Calculated properties

Formula, Space group, Method, Mass per unit volume [g/cm³], Decomposition energy ΔEd (compound minus competing phases) [meV atom⁻¹], Cohesive energy (E_coh) [eV/atom], N(EF) [per eV per atom]
monoclinic PdCrTe4, P2/m, r²SCAN, 7.04, 14, 3.12, 0.35